Calculated properties

formula, space group, system, method, remark, result
Ti4C3N, Pm-3m, -, PBEsol, -, average DOS within approximately ±0.4 eV of the Fermi level 0.246 states/eV per atom
NbVB₂ (niobium vanadium boride), "Pm, monoclinic", -, r2SCAN-L, -, average DOS within approximately ±0.4 eV of the Fermi level 0.307 states/eV per atom
Hf₃Zr₂WSi₆C₁₂, "P31m, trigonal", -, PET-OMat-S (machine-learned potential), -, "speed of sound (shear waves, polycrystal) 3.081 km/s; θD from elastic constants 437.3 K"
MgScIr₄Ga₂ intermetallic, "P4/mmm, tetragonal", -, MACE-MPA-0 (machine-learned potential), -, Hill-averaged shear modulus GH 83.28 GPa; aggregate Young's modulus Y (VRH) 220.2 GPa; C11 330.1 GPa; C12 120.8 GPa; C13 168.2 GPa; C33 280.9 GPa
Sr₄Ca₃ intermetallic, "I4/mmm, tetragonal", -, optB88-vdW, -, average DOS within approximately ±0.2 eV of the Fermi level 1.436 states/eV per atom
Sr₂AuZn₃ intermetallic, "Fmmm, orthorhombic", "neutral interstitial Au, cell size N_atoms = 36", r2SCAN+SOC, -, average DOS within approximately ±0.4 eV of the Fermi level 0.580 states/eV per atom
Cd₂HgTe₃ (cadmium mercury telluride), "Cmc2₁, orthorhombic", -, HSE12s, -, calculated band-gap energy 1.08 eV
Co3Zn, R-3m, "(10-10) surface, 5.1 Å film", HSE06, doubtful: it includes the strain energy of another functional's geometry, surface formation energy 1.76 J/m^2
MnIr₂Ni₆ intermetallic, "P1̄, triclinic", "(001) surface, 5.4 Å thin film", r2SCAN+rVV10, not the ground state, magnetic moment 1.04 μ_B/atom
CoPt₆Sn intermetallic, "P4/mmm, tetragonal", "neutral Pt on the Co site, cell size N_atoms = 32", r2SCAN+rVV10, -, average DOS within approximately ±0.4 eV of the Fermi level 0.808 states/eV per atom; spin polarization near EF 0.90 %; maximum atom-resolved spin moment 2.420 μB
Fe₅Co₂Rh intermetallic, "I4/mmm, tetragonal", -, LDA, -, B0 236 GPa
RbKCl₂ (rubidium potassium chloride), "Fm3̄m, cubic", -, PBEsol, -, static dielectric constant ε0 8.1
SbAt₃, "R3̄, rhombohedral", -, optB88-vdW, -, B0 12 GPa
La2RhPdGe4, Amm2, "(110) surface, 7.7 Å film", PBEsol, -, surface formation energy 1.28 J/m^2
Rb₃MgH₅ (rubidium magnesium hydride), "I4/mcm, tetragonal", -, r2SCAN, -, calculated max. energy gap near EF 3.460 eV; calculated ε(lowest unoccupied) − ε(highest occupied) 3.460 eV
Sr5Nb4O15, P-3m1, -, MACE-MPA-0 (machine-learned potential), -, formation enthalpy -3.01 eV per atom
Sc₃Ir₂Ga₃ intermetallic, "P31m, trigonal", "La dopant on a Sc site, site fraction 1/9", r2SCAN+SOC, -, average DOS within approximately ±0.4 eV of the Fermi level 0.485 states/eV per atom
Ta₃WRu₂ intermetallic, "Imma, orthorhombic", "(001) surface, 20.1 Å thin film", r2SCAN, -, surface formation energy 2.97 J/m^2
Mg₂Zn₄Se₂S₃Te, "Cm, monoclinic", -, HSE06, doubtful: it includes the strain energy of another functional's geometry, "E_mix (ref. Mg₂Zn₄Se₅Te and Mg₂Zn₄S₅Te, both Cm) -1.636 meV per atom"
Mg₂CdZnSe₄ (magnesium cadmium zinc selenide), "I4̄2m, tetragonal", "(100) surface, 14.8 Å thin film", HSE06, -, calculated band-gap energy 1.49 eV
TaCoAl₅ intermetallic, "P4/mmm, tetragonal", "Pd dopant on a Co site, site fraction 1/4", HSE06, -, substitution energy -0.74 eV
CaAg₄P₂ (calcium silver phosphide), "P4₂/mnm, tetragonal", "(001) surface, 4.1 Å thin film", optB88-vdW, -, E_vac − E_CBM 3.91 eV
PdNi2S4, I41/amd, "neutral Ni-on-Pd antisite, 28-atom cell", MN12-SX, -, average DOS within approximately ±0.4 eV of the Fermi level 0.319 states/eV per atom
Ti₃Pt₂PdZn₂Al, "Amm2, orthorhombic", -, HISS, -, calculated band-gap energy 0.00 eV
Ti₃In₂ intermetallic, "R3̄m, rhombohedral", "(0001) surface, 4.9 Å thin film", HSE12s, -, calculated band-gap energy 0.00 eV
Ti₅Ru₆Zn intermetallic, "C2/m, monoclinic", "Hf dopant on a Ti site (site 2 of 3), site fraction 1/10", optB86b-vdW, doubtful: it includes the strain energy of another functional's geometry, substitution energy 0.04 eV
CsPbI₃ (cesium lead iodide), "Cmcm, orthorhombic", -, mTASK, -, calculated smallest direct gap 3.876 eV
W₂SnTe₄Se₂, -, ultrathin sheet, PBEsol, doubtful, vacuum work function 4.86 eV
ε-FeSi, P213, "Li substituting for Si, 1 in 16", PBEsol, doubtful, substitution energy 2.10 eV
CrPd₅P (chromium palladium phosphide), "P4/mmm, tetragonal", "Se dopant on a P site, site fraction 1/4", PBEsol+DMFT, -, maximum dynamically screened moment of a d shell in the paramagnetic state 4.263 μB; largest instantaneous d-shell magnetic moment 4.364 μB
Pb7S3Se2Te2, P1, "Cl substituting for Se (site 1 of 2), 1 in 4", PBEsol, -, a-axis lattice constant 4.364 Å; b-axis lattice constant 9.702 Å; unit-cell edge length c 10.50 Å; average distance from the impurity site to the 6 nearest atoms 3.186 Å; relative change in volume per atom 0.501 %
CaCo₂P₂ (calcium cobalt phosphide), -, "(100) thin film, about 8 Å thick, orientation given in the ordered crystal's axes, with magnesium in place of the outermost calcium", HSE06, -, vacuum work function 4.42 eV